We ran r2SCAN+rVV10 on InS (R3m) and found that its average net Bader charge per In atom is 0.89 e and its average net Bader charge per S atom is -0.89 e.
When NaBaNiH₃ (P6₃/mmc) is calculated with DFT (r2SCAN), the number of 5p electrons per barium atom in filled states is 6.0, the mean energy of the filled barium 5p states measured from the valence band edge is -13.39 eV, the number of 3d electrons per nickel atom in filled states is 9.2, the mean energy of the filled nickel 3d states measured from the valence band edge is -0.94 eV, the number of 1s electrons per hydrogen atom in filled states is 1.5 and the mean energy of the filled hydrogen 1s states measured from the valence band edge is -4.52 eV.
We ran r2SCAN+rVV10 on C₁₃H₈AuN₃S₂ (C2) and found that its shortest C–H bond length is 1.08 Å, its shortest C–N bond length is 1.17 Å, its d_NN(C–C) is 1.38 Å, its shortest C–S bond length is 1.61 Å and its shortest Au–C bond length is 2.01 Å.
When AgInSiSe4 (I-4) is calculated with r2SCAN+rVV10, the 16 component of the elastic stiffness tensor in Voigt notation is -0.2 GPa.
We ran DFT (r2SCAN) on Na₄Ca₂TiP₄ (Cc) and found that its mean Bader atomic volume of sodium is 10.7 Å^3, its mean Bader atomic volume of calcium is 14.8 Å^3, its mean Bader atomic volume of titanium is 10.8 Å^3 and its mean Bader atomic volume of phosphorus is 44.1 Å^3.
We ran hybrid DFT (HSE06) on K3NaMgCl6 (R-3c) and found that its calculated E_g^dir is 6.70 eV and its calculated band gap with SOC is 6.62 eV.
When Ni₈GeAs₂ (C2/m) is calculated with DFT (r2SCAN), the 11 component of the elastic stiffness tensor in Voigt notation is 247 GPa, the 12 component of the elastic stiffness tensor in Voigt notation is 150 GPa, the 13 component of the elastic stiffness tensor in Voigt notation is 129 GPa, the 22 component of the elastic stiffness tensor in Voigt notation is 248 GPa, the 23 component of the elastic stiffness tensor in Voigt notation is 161 GPa and the 33 component of the elastic stiffness tensor in Voigt notation is 292 GPa.
When alpha-PbO2-type SnO₂ (Pbcn) is calculated with DFT (r2SCAN), the electron effective mass for density of states calculations is 0.21 m_e, the effective DOS N_c (T = 300 K) is 2.4e+18 per cm³, the CB1–CB2 separation is 4.73 eV, the hole mass is 4.2 m_e, the density-of-states mass m_d* for holes is 9.7 m_e and the hole effective density of states (Nv) at 300 K is 7.5e+20 per cm³.
We ran hybrid DFT (HSE06) on C₂₂H₂₄La₂O₁₆ (P-1) and found that its calculated E_g^dir is 4.73 eV and its calculated band gap with SOC is 4.63 eV.
When Ca₂Ag₂F₇ (C2/m) is calculated with hybrid DFT (HSE06), the calculated E_g^dir is 0.25 eV.
We ran r2SCAN with spin–orbit coupling on C₃₄H₂₈N₆O₂ (P-1) and found that its valence-band spin splitting is 0.00 meV, its spin-splitting coefficient α_VB is 0.00 eV Å, its spin splitting of the conduction band is 0.00 meV and its conduction band spin splitting parameter α_c is 0.00 eV Å.
When CaLa₃Ni₁₄ (R3m) is calculated with DFT (r2SCAN), the mean Bader atomic volume of calcium is 12.1 Å^3, the mean Bader atomic volume of lanthanum is 19.4 Å^3 and the mean Bader atomic volume of nickel is 13.6 Å^3.
We ran DFT (r2SCAN) on Ca₂Ru₂Rh₃B₄ (Fmmm) and found that its lightness in the CIE L*a*b* color space is 73, its a* value is 3, its CIELAB b* is 9 and its chroma in the CIE L*a*b* colour space is 10.
We ran r2SCAN+U on CsFeAlF₆ (Pnma) and found that its V_zz at the Cs nucleus is 1.19 ×10²¹ V/m², its EFG asymmetry parameter η at the Cs site is 0.35, its Cs quadrupolar coupling magnitude is 0.099 MHz, its highest zero-field quadrupole resonance frequency of the Cs nuclei is 0.021 MHz, its V_zz at the Fe nucleus is 17.3 ×10²¹ V/m² and its EFG asymmetry parameter η at the Fe site is 0.23.
We ran DFT (r2SCAN) on YPd₂Au₆ (C2/m) and found that its 11 component of the elastic stiffness tensor in Voigt notation is 170 GPa, its 12 component of the elastic stiffness tensor in Voigt notation is 134 GPa, its 13 component of the elastic stiffness tensor in Voigt notation is 124 GPa, its 22 component of the elastic stiffness tensor in Voigt notation is 172 GPa, its 23 component of the elastic stiffness tensor in Voigt notation is 119 GPa and its 33 component of the elastic stiffness tensor in Voigt notation is 169 GPa.
We ran r2SCAN+rVV10 on BiSbOS₂ (P4/nmm) and found that its conduction-band effective mass is 0.17 m_e.